Computed values

According to PET-OMAD-S (machine-learned potential), Cu4HfS4 (#121) has a shear modulus (VRH average) of 35.33 GPa, a Hill Young's modulus EH of 93.07 GPa, a C11 of 135.2 GPa, a C12 of 56.13 GPa, a C13 of 66.47 GPa and a C33 of 115.5 GPa.
According to MACE-MPA-0+D3(BJ) (machine-learned potential), HfTeO4 (#65) has a shear modulus (VRH average) of 59.51 GPa, a Hill Young's modulus EH of 161.1 GPa, a Voigt-Reuss-Hill Poisson ratio ν_VRH of 0.354, a vL (polycrystal) of 5.880 km s⁻¹, a polycrystalline shear wave velocity of 2.798 km s⁻¹ and a θD from elastic constants of 393.8 K.